Formula & Space group & Theory & Result & experiment \\
\hline
Fe2TiO4 (iron orthotitanate) & P2_1, No. 4 & r2SCAN+U & largest sphere-integrated spin magnetic moment 3.38 μ_B; min E(other magnetic orders) − min E(altermagnetic orders) -9.3 meV per magnetic atom & Fe2TiO4 (phase not stated): ordered moment = 4.2 μB (for Fe, 4.2 K) \\
magnesium iron aluminum oxide MgFeAlO4 & Imma, No. 74 & r2SCAN+U & average QTAIM atomic volume of Mg 4.3 Å^3; average QTAIM atomic volume of Fe 9.4 Å^3; average QTAIM atomic volume of Al 3.2 Å^3; average QTAIM atomic volume of O 13.1 Å^3 & - \\
cesium potassium thallium chloride CsKTlCl3 & P2_1/m, No. 11 & r2SCAN+rVV10 & ⟨q_Bader⟩(Cs) 0.85 e; ⟨q_Bader⟩(K) 0.86 e; ⟨q_Bader⟩(Tl) 0.69 e; ⟨q_Bader⟩(Cl) -0.80 e & - \\
Zr2TiSi2 & P4/mbm & r2SCAN & product of resistivity and electron mean free path along the least favourable axis 40.2 ×10⁻¹⁶ Ω m² & - \\
chromium hafnium nitride CrHfN2 & I4_1/amd, No. 141 & r2SCAN & abs(m_spin) on Cr (SOC) 2.63 μ_B; net spin moment μS from a spin-orbit calculation 2.90 μB per formula unit & - \\
Ti3CrIr2 intermetallic & Cmmm, No. 65 & r2SCAN & average imaginary part of the interband relative permittivity (800–2500 nm) 34 & - \\
SrAgGa intermetallic & P6_3/mmc, No. 194 & r2SCAN & unscreened Drude plasma energy 5.40 eV; smallest principal Drude plasma energy ħω_p 5.00 eV; first (lowest) plasmon energy 3.29 eV; above-plasmon transparency window width 0.06 eV; −Re(ε)/Im(ε) at a wavelength of 633 nm 1.4; total solar absorptance of an opaque surface 30 % & - \\
silver chromium fluoride Ag2CrF8 & P-1, No. 2 & r2SCAN & largest sphere-integrated spin magnetic moment 1.41 μ_B & - \\
Y11Fe4Ga9 intermetallic & Cmmm, No. 65 & r2SCAN & average QTAIM atomic volume of Y 16.9 Å^3; average QTAIM atomic volume of Fe 20.3 Å^3; average QTAIM atomic volume of Ga 27.3 Å^3 & - \\
Pd2AgZn2 intermetallic & P4/mbm, No. 127 & r2SCAN & average imaginary part of the interband relative permittivity (800–2500 nm) 26 & - \\
Sr2In4Ga3Al intermetallic & P-4m2, No. 115 & r2SCAN & ⟨q_Bader⟩(Sr) 1.40 e; ⟨q_Bader⟩(In) -0.43 e; ⟨q_Bader⟩(Ga) -0.50 e; ⟨q_Bader⟩(Al) 0.40 e & - \\
C12H9ClN2O4S & Cc, No. 9 & r2SCAN+rVV10 & zz component of the S electric-field-gradient tensor in its principal axis system 3.26 ×10²¹ V/m²; ηQ(S) 0.20; absolute value of the nuclear quadrupole coupling constant of sulfur 5.46 MHz; frequency of the uppermost S NQR line 2.75 MHz; zz component of the Cl electric-field-gradient tensor in its principal axis system 35.1 ×10²¹ V/m²; ηQ(Cl) 0.10 & - \\
Sc6Ir7Al16 & Fm-3m & r2SCAN & average QTAIM atomic volume of Sc 12.8 Å^3; average QTAIM atomic volume of Ir 38.4 Å^3; average QTAIM atomic volume of Al 7.5 Å^3 & - \\
CsCaPS4 & P2_1/m, No. 11 & r2SCAN+rVV10 & effective electron mass in the b direction 0.52 m_e; conduction-band effective mass at 16° from the normal to the (001) plane 0.95 m_e; electron effective mass at 16° from the a axis 1.5 m_e & - \\
LaScAgAl intermetallic & F-43m, No. 216 & r2SCAN & λ_dip (reflectance) 570 nm; reflectance at the dip 41 % & - \\
scandium iridium silicide Sc2Ir3Si5 & Ibam, No. 72 & r2SCAN & absorptive part of the interband relative permittivity at 3 eV 15; absorptive part of the interband relative permittivity at 5 eV 10 & - \\